A Zn atom (neighbours O at 1.94, 1.97, 2.02 and 2.06 Å; H at 1.81 Å; nearest metal Ga at 2.85 Å; 1.81 Å from the defect) at interstitial H (charge 0; as H on metal; nearest metals Zn at 1.8 Å, Zn at 1.9 Å, Ga at 2.5 Å, Zn at 2.8 Å and Ga at 3.2 Å) in non-crystalline InGaZnO4 formed by cooling at 3 kelvin per picosecond was studied in LAK on r2SCAN geometries (remark: a learned potential made the glass; the structure isn't a minimum in HSE06; this form is never the stable one in HSE06), where its s-like net spin within the atom's PAW radius equals -0.015 electrons, its p component of the local spin magnetization in the PAW sphere equals -0.009 electrons and its atomic d spin population ρ_d within the PAW radius equals 0.085 electrons.

the aqueous cleavage of the Si-C bond of Si(OH)3-C2H5 (a cluster model of a low-k film, as made or after a plasma) by F⁻ (3 additional explicit water molecules, 1 M etchant, associative mechanism) was studied in ωB97M-V/SMD//B3LYP-D4 (remark: this method missed its lab check), where its gas-phase electronic contribution to the activation free energy at 25 °C equals 18.6 kJ mol⁻¹, its continuum solvation correction ΔΔG_solv to the free-energy barrier at 25 °C equals 86.7 kJ mol⁻¹, its ZPE contribution to ΔG‡ at 25 °C equals 5.6 kJ mol⁻¹, its thermal contribution to the activation enthalpy (excluding zero-point energy) at 25 °C equals -5.1 kJ mol⁻¹ and its activation entropy term −TΔS‡ at 25 °C equals 65.3 kJ mol⁻¹.

Within RPBE//rev-vdW-DF2, the reaction TaH3(Cp)* → TaH2(Cp)* + H* on Si-terminated TaSi2(10-12) (remark: the surface itself rearranges) is found to have an E_a from the adsorbed reactant of 0.22 eV.

Within PBEsol on rescaled r2SCAN geometries, a suspended 0.46 nm diameter [110]-oriented nanowire of cobalt disilicide (space group Fm-3m, no. 225) (5 atoms per unit cell, composition Co2Si3, T = 300 K, transport along the wire axis) (remark: not checked against measurements; functionals differ widely on its moments; very sensitive to the Fermi level) is found to have a ballistic conductance for a Fermi level shift of -0.2 eV of 3.89 G₀, a ballistic conductance for a Fermi level shift of -0.1 eV of 3.95 G₀, a ballistic conductance for a Fermi level shift of +0.1 eV of 1.40 G₀ and a ballistic conductance for a Fermi level shift of +0.2 eV of 2.53 G₀.

Within r2SCAN on r2SCAN+rVV10 geometries, a 180° domain wall on the (010) plane of Pca2_1 Zr0.821Ce0.179O2 (tetragonal component switched, polar layers matched across the boundary, locally orthorhombic Pbca, one sample of random alloy disorder on 168 sites) (remark: not checked against measurements) is found to have a domain-wall energy of -2 mJ/m² and a mean barrier for the wall to move one step, held flat (with oxygen crossing the cation plane) of 278 mJ/m².

Within HSE06 + Boltzmann transport with a constant relaxation time, RhSn4 (space group I41/acd, no. 142) (crystal structure from r2SCAN) (remark: the same calculation in r2SCAN missed its lab check on Hall coefficients for a constant mean free path; a component's sign depends on the scattering that is assumed) is found to have an ordinary low-field Hall coefficient R_H for B ∥ a at 295 K (negative for electrons) of 5.58 ×10⁻¹⁰ m³/C, a low-field ordinary R_H (295 K, H ∥ c) of 2.40 ×10⁻¹⁰ m³/C and an ordinary Hall coefficient R_0 in the weak-field limit at 295 K, averaged over directions (negative for electron-like carriers) of 4.53 ×10⁻¹⁰ m³/C.

Within RPBE//rev-vdW-DF2, the loss of one H atom from adsorbed NHN to the Ru(0001) surface, leaving N2* and H* (remark: not checked against measurements) is found to have a reaction energy relative to isolated adsorbed species, without coadsorbate interactions of -1.08 eV.

Within HSE06-D3(BJ)//r2SCAN+rVV10, the reaction O-H* + Mo(cht)(CO)3 → O-Mo(CO)3(cht·H)* (Mo(cht)(CO)3 = tricarbonyl(cycloheptatriene)molybdenum) on amorphous Ta2O5 with 4.7 OH/nm² (1.27 nm² supercell) (remark: not checked against measurements; one patch of a glass that a learned potential made; the slab has a lower form) is found to have a ΔE_rxn (separated reactants → adsorbed products) of -0.95 eV.

Within r2SCAN on r2SCAN+rVV10 geometries, 2H-MoS2 (P63/mmc) doped on the Mo site to Ta/(Ta + Mo) = 12.5% (2.3×10²¹ cm⁻³) (layered bulk crystal, periodic neutral dopants, pristine r2SCAN+rVV10 cell, no SOC) (remark: not checked against measurements) is found to have a scattering potential of the dopant for valence band holes (product of cell volume and r.m.s. matrix element, wave vector change 1.14 Å⁻¹, 0.90 eV from the band edge) of 67 eV Å³.

the aqueous cleavage of the Zr-O bond of Zr(OH)3-OSi(OH)3 (a cluster model of a silicate of Zr) by HF2⁻ (3 further explicit waters, etchant at 1 mol/L, a path on which the metal first binds the new group) was studied in r2SCAN-D4/SMD//B3LYP-D4 (remark: this method missed its lab check; the change with temperature is unreliable; the metal has fewer neighbors than in many solids, so may react far more easily than its film; the metal may hold too few waters; ωB97M-V's barriers on metals are below measured ones; forms with a further bridge, which can be much lower, were left out), where its log10 of the Eyring rate constant per bond (s⁻¹) at 80 °C and 1 M etchant equals 5.6.

The band of the antisymmetric Ge-H stretch of GeH3 bonded to Ge (2 modes per cell) at the reacting site before the step GeH3* → GeH* + H2(g) (at the two atoms of one dimer (Ge-GeH3 and Ge-H)) on Si(001)-(2×1) surface terminated with hydrogen except at the reaction site (cell area 2.4 nm²) was studied in rev-vdW-DF2 (remark: not checked against measurements), where its absolute IR intensity A per cell (E-field perpendicular to the surface) equals 8.9 km/mol.

surface-bound Mo(CO)6 on silicon-terminated tetragonal MoSi2(112) was studied in rev-vdW-DF2 (remark: some starts fell apart, so it may be short-lived), where its nearest-neighbour Mo_ads–Si_surf distance equals 2.73 Å, its nearest-neighbour C_ads–Si_surf distance equals 1.85 Å, its nearest-neighbour O_ads–Si_surf distance equals 1.74 Å, its max. Mo-C bond length (adsorbate) equals 2.33 Å and its max. C-O bond length (adsorbate) equals 1.39 Å.

the third transition state in the aqueous oxidation of the Si-Si bond of SiH2(OH)-Si(GeH3)3 (a cluster model of SiGe) by H2O2 (3 further explicit waters, etchant at 1 mol/L, multistep oxidation; at this point: Si-O forms, Si-Si breaks, O-O breaks and 2 H transfers) was studied in ωB97M-V/SMD//B3LYP-D4, where its Si(central)–Si(leaving) Wiberg index equals 0.65, its IAO-derived charge of the silicon center equals 1.03 e and its net atomic charge of the leaving Si from IAO population analysis equals -0.04 e.

monolayer BN on a polar monolayer of CuBiP2Se6 (√7×√7 on 1×1 cells, rotated by 19°, the polar layer strained to fit, as the polar layer's dipole switches from away from BN to toward it) was studied in r2SCAN+rVV10 (remark: not checked against measurements), where its total-energy change per area, ΔE_tot/A equals -0.80 meV/Å², its change in electrostatic potential difference (top vacuum minus bottom vacuum) equals 0.583 V, its change in the valence band discontinuity ΔE_v (BN minus polar layer) equals -0.269 eV and its change in the interlayer electrostatic potential offset (mean over BN atoms minus mean over polar-layer atoms) equals 0.300 V.

Within PBEsol on r2SCAN geometries, Ag diffusion via vacancies in AlN2Ti (space group I41/amd, no. 141) (ordered-alloy cell, substitutional defect at N as a complex with a N monovacancy) (remark: not checked against measurements) is found to have an impurity–vacancy binding energy (positive if attractive) of 0.84 eV.

Within r²SCAN, P at the O position in sapphire (aluminium oxide) (net charge +1 e) is found to have an O Bader charge (one atom, 2.8 Å from the defect center) of -1.67 e, an avg. Bader charge (4 O sites, 2.9 Å from defect center) of -1.67 e, an O Bader charge (one atom, 3.0 Å from the defect center) of -1.66 e, an Al Bader charge (one atom, 3.0 Å from the defect center) of 2.51 e, an Al Bader charge (one atom, 3.1 Å from the defect center) of 2.51 e and an O Bader charge (one atom, 3.9 Å from the defect center) of -1.67 e.

Within RPBE//rev-vdW-DF2, the elementary step AlH(CH3)2I* → Al(CH3)2I* + H* on the Al-terminated (110) surface of γ-TiAl (remark: an adsorbate has partly split; a reactant or product has no intact minimum) is found to have an E_a from the adsorbed reactant of 0.00 eV.

Within HSE, a Hf atom (bonded to 6 O at 2.03 to 2.21 Å; 5.7 Å into the amorphous HfO2 from the interface) in a stack of amorphous La2O3 on an amorphous HfO2 substrate (remark: one small model of the interface) is found to have a net charge on Hf from ground-state IAO population analysis of 1.58 e.

Within ωB97M-V//r2SCAN+rVV10, SiCl4 on Ge(110) whose top Ge atoms each carry one H (molecularly adsorbed at 0.74 per nm²) (remark: not checked against measurements) is found to have a ΔE_ads (negative means binding) of -0.36 eV.

A Zr vacancy in baddeleyite (zirconium oxide) (spin state with total moment 1 μB for defect charge -1 and 0 μB for defect charge -2, metastable form of the defect at charge -1) was studied in r²SCAN (remark: one charge is never the lowest (negative U); the host also self-traps holes; from an extrapolated curve; such barriers missed their lab check, and real ones can be far lower), where its classical barrier to hole trapping by the defect in charge state -2, from configuration-coordinate curves equals 0.00 eV and its hole capture barrier from Marcus theory (initial charge state -2) equals 0.00 eV.

wurtzite Al0.67Sc0.33N doped with Be on 6.25% of cation sites and charge-compensated by vacancies on 2.08% of the N sites (relaxed lattice parameters and positions (zero stress), one Al29Sc16Be3N47 SQS, no configurational averaging) was studied in r2SCAN+rVV10 (remark: not checked against measurements), where its a-axis lattice parameter equals 3.253 Å and its c equals 4.981 Å.

An O atom (bonded to 1 In and 2 Ga; 3.21 Å from the defect) at an O vacancy (charge 0; the missing O was bonded to 2 In and 1 Ga; nearest metals Ga at 1.6 Å, In at 1.9 Å, In at 2.4 Å, Ga at 3.0 Å and Ga at 3.4 Å) in amorphous ternary oxide containing indium and gallium in a mole ratio of 1 to 2 was studied in LAK on r2SCAN geometries (remark: such values missed their lab check; a learned potential made the glass), where its ¹⁷O quadrupolar coupling constant C_Q equals 5.53 MHz.

A surface Mo atom (bonded to 10 Mo, and to F of the adsorbate; level with the adsorbate-free surface's top heavy atom; one of 8 alike) beside the adsorbed product of the step WF5* → WF4* + F* (earlier: WF6 dissociates at its bond to F) on uncovered (110) face of molybdenum (surface coverage 0.89 nm⁻²) was studied in PBEsol ΔSCF on r2SCAN+rVV10 geometries (remark: its lab check passed, but had no case like this; the product may have lower forms), where its binding energy of the Mo 3d5/2 photoemission line (zero at the Fermi level, calibrated using one measured line) equals 227.86 eV and its binding energy offset of the molybdenum 3d5/2 photoemission peak from the substrate's own peak equals -0.04 eV.

Within HSE, interstitial Si in As2Se3 (space group C2/m) (remark: a charge may not be stable; a lower state may be missing; this method missed its lab check) is found to have an E(4+/2+) - E_VBM of 0.09 eV and an E_CBM - E(4+/2+) of 0.94 eV.